Simulation summary

According to GGA-PBEsol, HfTi2Ru3Al6 (Imm2) (remark: without LO-TO splitting) has a highest zone-center phonon of 396 cm⁻¹.
According to r²SCAN, AgSb2 (P-3m1) (on the lattice of CdSb2) has a density of states within about 0.2 eV of the Fermi level of 0.437 states/eV per atom, a mean Fermi velocity of 8.209 10⁵ m/s, a Drude plasma energy (mean over directions) of 6.084 eV, a Drude plasma energy (in the basal plane) of 6.338 eV, a Drude plasma energy (along c) of 5.541 eV and a resistivity times mean free path, ρλ (mean over directions) of 13.35 10⁻¹⁶ Ω m².
At the r2SCAN+D3(BJ) level, β-selenious anhydride (Pmc2₁, orthorhombic) ((001)-plane biaxial strain: -1.6%) shows a lattice constant a of 5.008 Å, a lattice constant b of 4.428 Å, a lattice constant c of 7.544 Å, a density of 4.406 g/cm³, a mean distance to the nearest neighbour of 1.684 Å and a shortest distance from O to its first shell of neighbours of 1.625 Å. When unstrained SeO2 (downeyite, P42/mbc) is measured, the density is 4.161 g/cm³ (X-ray).
According to r²SCAN, CoCa₂O₃ (Immm, orthorhombic) has a lowest optical phonon at the zone centre (negative if imaginary) of 117.1 cm⁻¹.
According to GGA-PBEsol, AgLa2 (P4/mmm) has a density of states within about 0.2 eV of the Fermi level of 1.389 states/eV per atom, a shear modulus (Hill average) of 14.91 GPa, a Young's modulus (Hill average) of 39.51 GPa, an elastic constant C11 of 49.10 GPa, an elastic constant C12 of 32.06 GPa and an elastic constant C13 of 33.26 GPa.
According to BEEF-vdW, AuSrSF (P4/nmm, tetragonal) has a lowest optical phonon at the zone centre (negative if imaginary) of -124.4 cm⁻¹.
At the r²SCAN level, RbK2LaCl6 (R3) (+4.5% uniaxial strain along [0001]) (remark: doubtful: two programs disagree under PBEsol) shows a lattice constant c of 21.27 Å.
At the GGA-PBEsol level, Al₃As₂Sb (P3m1, trigonal) (remark: without LO-TO splitting) shows a highest zone-center phonon of 367 cm⁻¹.
According to optB88-vdW, Al₃CdY₃Ge₂ (P6̄2m, hexagonal) has a theoretical band gap of 0.0 eV.
At the WC level, tetragonal double perovskite WCdSr₂O₆ (pressure: 6 GPa) shows a theoretical band gap of 3.2 eV.
At the PET-OMat-S+D3(BJ) (machine-learned potential) level, Zn₄Be₄S₇Se (P3m1, trigonal) shows a formation energy of -0.9 eV per atom.
At the r²SCAN level, SnBe₂GeP₄ (I4̄, tetragonal) ((001)-plane biaxial strain: -1.5%) shows a volume of 18 Å³ per atom.
According to EAM (force field), Fe2PdPt (I-4m2) has a volume of 13 Å³ per atom.
At the GGA-PBEsol level, CaSe₃ (Pc, monoclinic) shows a formation energy of -0.9 eV per atom.
According to PET-OMAD-S (machine-learned potential), SrZnInGe2 (Imm2) has a shear modulus (Hill average) of 17.94 GPa, a Young's modulus (Hill average) of 48.29 GPa, a Poisson's ratio (Hill average) of 0.346, a longitudinal speed of sound in a polycrystal of 3.538 km/s, a transverse speed of sound in a polycrystal of 1.715 km/s and an elastic Debye temperature of 203.3 K.
According to MACE-MPA-0 (machine-learned potential), cubic antiperovskite Ca₃GeO (Pm3̄m, cubic) (pressure: 2 GPa) (remark: without LO-TO splitting) has a highest zone-center phonon of 341 cm⁻¹.
According to r2SCAN-L, In2STe2 (Cm) has a theoretical band gap of 1.3 eV.
According to r2SCAN+SOC, Ti₃VC₄ (I4/mmm, tetragonal) has a density of states within about 0.2 eV of the Fermi level of 0.300 states/eV per atom.
According to GGA-PBEsol, Nb₃Sc (P6₃/mmc, hexagonal) has a density of states within about 0.2 eV of the Fermi level of 1.301 states/eV per atom.
At the PBEsol+DMFT level, MoZrSi₄C₆ (Pmm2, orthorhombic) shows a largest lasting moment of a d shell in the paramagnet of 0.112 μB, a largest instantaneous moment of a d shell of 1.720 μB and a mass enhancement of the quasiparticles of 1.073.
According to DFT-LDA, AlCdInSc (Pmmm, orthorhombic) (remark: doubtful: it includes the strain energy of another functional's geometry) has a formation energy of -0.4 eV per atom.
At the rSCAN level, Cd2MgSTe2 (I-4m2) shows a volume of 31 Å³ per atom.
According to r²SCAN, ZnIn₂Ba₃ (P4/mmm, tetragonal) has a density of 5.271 g/cm³, a mean distance to the nearest neighbour of 3.619 Å and a mean distance from the In site to its 14 nearest neighbours of 3.916 Å.
According to r²SCAN, Ag2ZnCl4 (I-42m) has a static dielectric constant of 7.
At the MACE-MPA-0 (machine-learned potential) level, PtSiGe (Pmn21) shows a volume of 17 Å³ per atom.
At the rSCAN level, Zn₃AuPt₂ (P4/mmm, tetragonal) shows a volume of 15 Å³ per atom.
According to r²SCAN, ZnCdMgO₃ (P3m1, trigonal) (pressure: 5 GPa) has a lattice constant a of 3.268 Å, a lattice constant c of 8.282 Å, a density of 5.421 g/cm³, a mean distance to the nearest neighbour of 1.974 Å, a shortest distance from Cd to its first shell of neighbours of 2.146 Å and a longest distance from Cd to its first shell of neighbours of 2.174 Å.
At the rVV10 level, tellurium disulfide (C2, monoclinic) (remark: doubtful: it relaxed to a cell whose proportions differ from the given one's by over 8%) shows a theoretical smallest direct gap of 1.184 eV.
According to r²SCAN, Bi₂Ni (C2/m, monoclinic) has a lattice constant a of 13.02 Å, a lattice constant b of 4.060 Å, a lattice constant c of 5.559 Å, a density of 10.95 g/cm³, a mean distance to the nearest neighbour of 2.683 Å and a β of the conventional cell of 100.2 °.
According to PET-MAD-S 1.6 (machine-learned potential), VTaC₂ (P4/mmm, tetragonal) has a highest zone-centre vibration of the computed cell of 633.8 cm⁻¹ and an energy of mixing from TaC and VC in the Fm-3m structure of 23.73 meV/atom.
According to r²SCAN, SnGe2STe2 (P3m1) has a lowest optical phonon at the zone centre (negative if imaginary) of 46.63 cm⁻¹.
According to HISS, Ag3AsSe4 (P-43m) (-0.8% biaxial strain in the (111) plane) (remark: doubtful) has a theoretical band gap of 0.8 eV.